Calculated properties

| Crystal | Symmetry | Functional | Result |
|---|---|---|---|
| AlCuSTe | Cc | the study of doping limits (r2SCAN, against HSE06's band edges) | n-type doping limit below the conduction band minimum 1.35 eV; p-type Fermi-level pinning energy above the valence-band maximum -0.05 eV |
| Cd2Sb2O7 | Fd-3m | hybrid DFT (HSE06) | magnetization M 0.00 μ_B/atom |